First-principles data

Co3Ni3N2 in P321
functional: DFT (PBEsol)
formation energy per atom: -0.04 eV per atom

cobalt(IV) oxide (CoO<sub>2</sub>) in I4<sub>1</sub>/amd, tetragonal
functional: r²SCAN+U
total magnetic moment per atom: 0.00 μB/atom